Calculations on the reaction O-H* + SiH2I2 → O-SiH2I* + HI on non-crystalline SiO2 with 4.1 surface OH groups per square nanometer (1.45 nm² cell, gas at 10 Pa) with transition-state theory on rev-vdW-DF2//r²SCAN+rVV10 (remark: this method missed its lab check on sticking probabilities; one patch of a glass that a learned potential made; the slab has a lower form) yield a log10 of the site-normalized net reaction rate in s⁻¹ at 150 °C, with competing channels neglected of -4.7, a log10 of the site-normalized net reaction rate in s⁻¹ at 250 °C, with competing channels neglected of -4.0, a log10 of the site-normalized net reaction rate in s⁻¹ at 350 °C, with competing channels neglected of -3.6 and a log10 of the site-normalized net reaction rate in s⁻¹ at 450 °C, with competing channels neglected of -3.2.
Calculations on the reaction [C6H6N]* + HfCp2Cl2 → Cl* + [C6H6N]Hf(C5H5)2Cl (HfCp2Cl2 = dichlorobis(cyclopentadienyl)hafnium) at a full inhibitor layer of aniline (bound by aniline → C6H6N* + ½ H2; 5.4 per nm²) on clean Cu(111) (1.48 nm² cell, gas at 10 Pa) with transition-state theory on r²SCAN+rVV10 (remark: not checked against measurements; a higher saddle may lie on the way; a surface atom is drawn up, over an unknown barrier; an inhibitor lifts off the surface, over an unknown barrier; an unconfirmed saddle; with estimated vibrations) yield a log10 of the site-normalized net reaction rate in s⁻¹ at 150 °C, with competing channels neglected of -24.0, a log10 of the site-normalized net reaction rate in s⁻¹ at 250 °C, with competing channels neglected of -19.7 and a log10 of the site-normalized net reaction rate in s⁻¹ at 350 °C, with competing channels neglected of -16.7.
With transition-state theory on rev-vdW-DF2//r²SCAN+rVV10, we obtain for the reaction Ru(EtCp)2 → C14H17Ru* + H* (by C-H scission; Ru(EtCp)2 = bis(ethylcyclopentadienyl)ruthenium) at a full inhibitor layer of butanal (bound by butanal → C4H7O* + ½ H2; 6.1 per nm²), less one molecule per cell, on bare Co(0001) (1.47 nm² cell, gas at 10 Pa) (remark: not checked against measurements; assumes that the H is carried off; the reference layer relaxed to a lower form; with estimated vibrations) a log10 of the site-normalized net reaction rate in s⁻¹ at 150 °C, with competing channels neglected of -14.7, a log10 of the site-normalized net reaction rate in s⁻¹ at 250 °C, with competing channels neglected of -12.2 and a log10 of the site-normalized net reaction rate in s⁻¹ at 350 °C, with competing channels neglected of -10.4.
With transition-state theory on ωB97M-V//r²SCAN+rVV10, we obtain for the reaction Si-H* + HfCp(OMe)3 → Si-Hf(C5H5)(OMe)2* + MeOH (HfCp(OMe)3 = (cyclopentadienyl)trimethoxohafnium) on Si(100)-(2×1), with one H on each dimer atom (1.18 nm² cell, gas at 10 Pa) (remark: r2SCAN+rVV10 missed its lab check on sticking probabilities; with estimated vibrations) a log10 of the site-normalized net reaction rate in s⁻¹ at 150 °C, with competing channels neglected of -12.3, a log10 of the site-normalized net reaction rate in s⁻¹ at 250 °C, with competing channels neglected of -10.7, a log10 of the site-normalized net reaction rate in s⁻¹ at 350 °C, with competing channels neglected of -9.6 and a log10 of the site-normalized net reaction rate in s⁻¹ at 450 °C, with competing channels neglected of -8.8.
With transition-state theory on rev-vdW-DF2//r²SCAN+rVV10, we obtain for the reaction [C6H5N]H* + Hf(NMe2)4 → [C6H5N]Hf(NMe2)3* + HNMe2 (Hf(NMe2)4 = tetrakis(dimethylamido)hafnium) at a full inhibitor layer of aniline (bound by aniline + OH* → C6H6N* + H2O; 4.5 per nm²) on non-crystalline Al2O3 with 7.2 surface OH groups per square nanometer (1.11 nm² cell, gas at 10 Pa) (remark: not checked against measurements; from a constrained structure, not a true saddle; one patch of a glass that a learned potential made; the final products' energy is unknown; the slab has a lower form; with estimated vibrations) a log10 of the site-normalized net reaction rate in s⁻¹ at 150 °C, with competing channels neglected of -61.4, a log10 of the site-normalized net reaction rate in s⁻¹ at 250 °C, with competing channels neglected of -50.7 and a log10 of the site-normalized net reaction rate in s⁻¹ at 350 °C, with competing channels neglected of -43.4.
Calculations on the reaction Hf(NMe2)4 → Hf(NMe2)3* + NMe2* (Hf(NMe2)4 = tetrakis(dimethylamido)hafnium) at a full inhibitor layer of (dimethylamino)trimethylsilane (bound by SiMe3(NMe2) + H* → SiC3H9* + C2H7N; 2.7 per nm²) on a-MoO3 with 4.1 OH/nm² (Mo native oxide model) (1.46 nm² cell, gas at 10 Pa) with transition-state theory on HSE06-D3(BJ)//r²SCAN+rVV10 (remark: not checked against measurements; a surface atom is drawn up, over an unknown barrier; from a constrained structure, not a true saddle; one patch of a glass that a learned potential made; the product can fall back, so it assumes a further step that takes 1 s; with estimated vibrations) yield a log10 of the site-normalized net reaction rate in s⁻¹ at 150 °C, with competing channels neglected of -15.7, a log10 of the site-normalized net reaction rate in s⁻¹ at 250 °C, with competing channels neglected of -15.8 and a log10 of the site-normalized net reaction rate in s⁻¹ at 350 °C, with competing channels neglected of -15.8.
With transition-state theory on rev-vdW-DF2//r²SCAN+rVV10, we obtain for the reaction [C4H9S]* + HfCl4 → Cl* + [C4H9S]HfCl3* at a full inhibitor layer of butanethiol (bound by BuSH → C4H9S* + H*; 4.4 per nm²) on bare NiSi(010), in the setting Pnma, whose b is the shortest axis (1.13 nm² cell, gas at 10 Pa) (remark: not checked against measurements; other bonds change too; the product can fall back, so it assumes a further step that takes 1 s; the slab has a lower form; with estimated vibrations) a log10 of the site-normalized net reaction rate in s⁻¹ at 150 °C, with competing channels neglected of -6.7, a log10 of the site-normalized net reaction rate in s⁻¹ at 250 °C, with competing channels neglected of -7.9 and a log10 of the site-normalized net reaction rate in s⁻¹ at 350 °C, with competing channels neglected of -8.8.
Calculations on the reaction Hf(NEtMe)4 → C12H31HfN4* + H* (by C-H scission; Hf(NEtMe)4 = tetrakis(ethylmethylamido)hafnium) at a full inhibitor layer of trimethoxy(propyl)silane (bound by Si(nPr)(OMe)3 → SiC5H13O2* + CH2O* + ½ H2; 2.0 per nm²), less one molecule per cell, on bare W(110) (1.48 nm² cell, gas at 10 Pa) with transition-state theory on rev-vdW-DF2//r²SCAN+rVV10 (remark: not checked against measurements; an unconfirmed saddle; assumes that the H is carried off; the reference layer relaxed to a lower form; with estimated vibrations) yield a log10 of the site-normalized net reaction rate in s⁻¹ at 150 °C, with competing channels neglected of 1.0, a log10 of the site-normalized net reaction rate in s⁻¹ at 250 °C, with competing channels neglected of -0.6 and a log10 of the site-normalized net reaction rate in s⁻¹ at 350 °C, with competing channels neglected of -1.6.
With transition-state theory on rev-vdW-DF2//r²SCAN+rVV10, we obtain for the reaction Ru(dmbd)(CO)3 → C9H9O3Ru* + H* (by C-H scission; Ru(dmbd)(CO)3 = tricarbonyl(2,3-dimethylbutadiene)ruthenium) at a full inhibitor layer of (dimethylamino)trimethylsilane (bound by SiMe3(NMe2) → SiC5H14N* + ½ H2; 1.9 per nm²) on bare Ru(0001) (1.57 nm² cell, gas at 10 Pa) (remark: not checked against measurements; assumes that the H is carried off; the inhibitors move aside, over an unknown barrier; with estimated vibrations) a log10 of the site-normalized net reaction rate in s⁻¹ at 150 °C, with competing channels neglected of -13.5, a log10 of the site-normalized net reaction rate in s⁻¹ at 250 °C, with competing channels neglected of -11.5 and a log10 of the site-normalized net reaction rate in s⁻¹ at 350 °C, with competing channels neglected of -10.1.
With transition-state theory on optB88-vdW//r²SCAN+rVV10, we obtain for the reaction MoO2Cl2 → MoO2Cl2* (between the inhibitors) at a full inhibitor layer of 1-hexyne (bound by BuCCH → C6H9* + ½ H2; 5.9 per nm²), less one molecule per cell, on bare Mo(110) (1.54 nm² cell, gas at 10 Pa) (remark: not checked against measurements; from a constrained structure, not a true saddle; the top may be a constrained point on the way into the layer; with estimated vibrations) a log10 of the site-normalized net reaction rate in s⁻¹ at 250 °C, with competing channels neglected of 0.3, a log10 of the site-normalized net reaction rate in s⁻¹ at 400 °C, with competing channels neglected of 0.1 and a log10 of the site-normalized net reaction rate in s⁻¹ at 550 °C, with competing channels neglected of -0.1.
With transition-state theory on optB88-vdW//r²SCAN+rVV10, we obtain for the reaction CHO2* + H* → H2 + CO2* at a full inhibitor layer of HCOOH (bound by HCOOH + NH2* → CHO2* + NH3; 4.3 per nm²) on a-Si3N4 slab terminated by NH2 (4.3 nm⁻²) and NH (4.3 nm⁻²) (1.16 nm² cell) (remark: r2SCAN+rVV10 missed its lab check on layers' densities and losses; its edge-sharing tetrahedra may be unusually reactive; one patch of a glass that a learned potential made; the loss may only thin the layer; the slab has a lower form) a log10 of the site-normalized net reaction rate in s⁻¹ at 150 °C, with competing channels neglected of -25.7, a log10 of the site-normalized net reaction rate in s⁻¹ at 250 °C, with competing channels neglected of -18.2, a log10 of the site-normalized net reaction rate in s⁻¹ at 350 °C, with competing channels neglected of -13.1 and a log10 of the site-normalized net reaction rate in s⁻¹ at 450 °C, with competing channels neglected of -9.4.
With transition-state theory on optB88-vdW//r²SCAN+rVV10, we obtain for the reaction O-H* + Hf(NMe2)4 → O-Hf(NMe2)3* + HNMe2 (Hf(NMe2)4 = tetrakis(dimethylamido)hafnium) at a full inhibitor layer of hexanethiol (bound by HexSH + OH* → C6H13S* + H2O; 4.2 per nm²) on non-crystalline HfO2 with 6.7 surface OH groups per square nanometer (1.19 nm² cell, gas at 10 Pa) (remark: not checked against measurements; a higher saddle may lie on the way; from a constrained structure, not a true saddle; one patch of a glass that a learned potential made; the top may be a constrained point on the way into the layer; with estimated vibrations) a log10 of the site-normalized net reaction rate in s⁻¹ at 150 °C, with competing channels neglected of -33.6, a log10 of the site-normalized net reaction rate in s⁻¹ at 250 °C, with competing channels neglected of -28.7 and a log10 of the site-normalized net reaction rate in s⁻¹ at 350 °C, with competing channels neglected of -25.4.
With transition-state theory on optB88-vdW//r²SCAN+rVV10, we obtain for the reaction Si-H* + MoOCl4 → Si-(MoOCl4·H)* on 4H-SiC(0001):H (one Si–H bond per topmost Si) (0.98 nm² cell, gas at 10 Pa) (remark: r2SCAN+rVV10 missed its lab check on sticking probabilities; an electron probably moves on adsorption; on the hexagonally stacked one of this polytype's two terraces; the product can fall back, so it assumes a further step that takes 1 s) a log10 of the site-normalized net reaction rate in s⁻¹ at 150 °C, with competing channels neglected of -14.0, a log10 of the site-normalized net reaction rate in s⁻¹ at 250 °C, with competing channels neglected of -11.6, a log10 of the site-normalized net reaction rate in s⁻¹ at 350 °C, with competing channels neglected of -10.7 and a log10 of the site-normalized net reaction rate in s⁻¹ at 450 °C, with competing channels neglected of -10.9.
Calculations on the reaction Ru(PhEt)(Et-chd·H)* + H2 → RuH(PhEt)(Et-chd·H)* + H* (with that H on an atom that held the fragment) on TiO2 (amorphous, 4.1 OH/nm²) with the adsorbate from O-H* + Ru(PhEt)(Et-chd) → O-Ru(PhEt)(Et-chd·H)* (1.46 nm² cell, gas at 10 Pa) with transition-state theory on optB88-vdW//r²SCAN+rVV10 (remark: not checked against measurements; a by-product's leaving isn't counted; a lower path may exist; a product has no bond to the surface, and might desorb; one patch of a glass that a learned potential made; other bonds change too; the precursor's own reaction is doubtful; the product can fall back, so it assumes a further step that takes 1 s; with estimated vibrations) yield a log10 of the site-normalized net reaction rate in s⁻¹ at 150 °C, with competing channels neglected of -10.4, a log10 of the site-normalized net reaction rate in s⁻¹ at 250 °C, with competing channels neglected of -10.1, a log10 of the site-normalized net reaction rate in s⁻¹ at 350 °C, with competing channels neglected of -10.1 and a log10 of the site-normalized net reaction rate in s⁻¹ at 450 °C, with competing channels neglected of -10.1.
Calculations on the reaction N-H* + Ru(EtCp)(NC4H4) → N-Ru(EtCp)* + pyrrole (Ru(EtCp)(NC4H4) = (ethylcyclopentadienyl)(pyrrolyl)ruthenium) on AlN(0001) with 3/4 ML NH2 and 1/4 ML NH3 on the top-layer Al atoms (1.00 nm² cell, gas at 10 Pa) with transition-state theory on HSE06-D3(BJ)//r²SCAN+rVV10 (remark: r2SCAN+rVV10 missed its lab check on sticking probabilities; a higher saddle may lie on the way; other bonds change too; the polar slab has an unscreened field) yield a log10 of the site-normalized net reaction rate in s⁻¹ at 150 °C, with competing channels neglected of -19.1, a log10 of the site-normalized net reaction rate in s⁻¹ at 250 °C, with competing channels neglected of -15.5, a log10 of the site-normalized net reaction rate in s⁻¹ at 350 °C, with competing channels neglected of -13.0 and a log10 of the site-normalized net reaction rate in s⁻¹ at 450 °C, with competing channels neglected of -11.2.
With transition-state theory on r²SCAN+rVV10, we obtain for the reaction [C4H9S]* + Ru(EtCp)2 → EtCp* + [C4H9S]Ru(EtCp) (Ru(EtCp)2 = bis(ethylcyclopentadienyl)ruthenium) at a full inhibitor layer of butanethiol (bound by BuSH + OH* → C4H9S* + H2O; 5.2 per nm²), less one molecule per cell, on non-crystalline InGaZnO4 with 6.9 surface OH groups per square nanometer (1.16 nm² cell, gas at 10 Pa) (remark: not checked against measurements; a lower path may exist; from a constrained structure, not a true saddle; one patch of a glass that a learned potential made; the final products' energy is unknown; the slab has a lower form; with estimated vibrations) a log10 of the site-normalized net reaction rate in s⁻¹ at 150 °C, with competing channels neglected of -47.9, a log10 of the site-normalized net reaction rate in s⁻¹ at 250 °C, with competing channels neglected of -39.1 and a log10 of the site-normalized net reaction rate in s⁻¹ at 350 °C, with competing channels neglected of -33.1.
Calculations on the reaction IMe → C5H7N2* + H* (by C-H scission, on the surface's metal atoms; IMe = 1,3-dimethylimidazol-2-ylidene) on pristine TiN(100) (1.16 nm² cell, gas at 10 Pa) with transition-state theory on rev-vdW-DF2//r²SCAN+rVV10 (remark: this method missed its lab check on sticking probabilities; assumes that the H is carried off) yield a log10 of the site-normalized net reaction rate in s⁻¹ at 150 °C, with competing channels neglected of -3.1, a log10 of the site-normalized net reaction rate in s⁻¹ at 250 °C, with competing channels neglected of -1.1, a log10 of the site-normalized net reaction rate in s⁻¹ at 350 °C, with competing channels neglected of -1.0 and a log10 of the site-normalized net reaction rate in s⁻¹ at 450 °C, with competing channels neglected of -0.9.
With transition-state theory on rev-vdW-DF2//r²SCAN+rVV10, we obtain for the reaction HfCl4 → HfCl3* + Cl* at a full inhibitor layer of butanethiol (bound by BuSH → C4H9S* + H*; 5.1 per nm²) on clean TiSi2(001) with the C54 structure (1.57 nm² cell, gas at 10 Pa) (remark: not checked against measurements; an unconfirmed saddle; other bonds change too; the inhibitors move aside, over an unknown barrier; the product can fall back, so it assumes a further step that takes 1 s; the slab has a lower form; with estimated vibrations) a log10 of the site-normalized net reaction rate in s⁻¹ at 150 °C, with competing channels neglected of -30.5, a log10 of the site-normalized net reaction rate in s⁻¹ at 250 °C, with competing channels neglected of -27.3 and a log10 of the site-normalized net reaction rate in s⁻¹ at 350 °C, with competing channels neglected of -25.1.
Calculations on the reaction O-H* + HfCl4 → O-HfCl3* + HCl at a full inhibitor layer of ethanol (bound by EtOH + OH* → C2H5O* + H2O; 4.7 per nm²), less one molecule per cell, on amorphous Ta2O5 with 4.7 OH per nm² (1.27 nm² cell, gas at 10 Pa) with transition-state theory on ωB97M-V//r²SCAN+rVV10 (remark: not checked against measurements; one patch of a glass that a learned potential made; the slab has a lower form; with estimated vibrations) yield a log10 of the site-normalized net reaction rate in s⁻¹ at 150 °C, with competing channels neglected of 4.2, a log10 of the site-normalized net reaction rate in s⁻¹ at 250 °C, with competing channels neglected of 4.1 and a log10 of the site-normalized net reaction rate in s⁻¹ at 350 °C, with competing channels neglected of 4.1.